Computed values

## RbLi2YF6 in C2/m
r²SCAN results
V/N: 12.6 Å³ per atom

## MnFe3 in P63/mmc, nonmagnetic calculation
PBE results
density ρ: 8.97 g/cc
cohesive energy of the solid: 4.62 eV atom⁻¹
DOS at the Fermi level: 1.16 per eV per atom

## Cs3As7 in P21/m
r2SCAN+rVV10 results
density ρ: 4.07 g/cc
energy above the convex hull of competing phases: 38 meV per atom
cohesive energy of the solid: 2.84 eV atom⁻¹

## LuInN2 in R-3m
HSE06 results
calculated smallest direct gap: 2.81 eV

## TaNiAl in F-43m
PBE results
total magnetic moment per atom: 0.00 μB/atom

## AgF3 in C2/c
HSE06 results
V/N: 15.8 Å³ per atom

## Li2Cu2HfSe4 in Pban
PBE results
calculated electronic band gap: 1.84 eV

## KLiSi2O5 in P21
PBEsol results
calculated smallest direct gap: 4.83 eV

## Rb2Cu3AlF12 in C2
r²SCAN results
V/N: 14.1 Å³ per atom

## BaSrHg2O4 in Pnnm
r²SCAN results
ΔHf: -1.80 eV atom⁻¹

## BaY2MgO5 in Immm
r²SCAN results
ε_elec from r2SCAN: 3.99

## HfPd4Pt4 in I4/mmm
r²SCAN results
calculated electronic band gap: 0.00 eV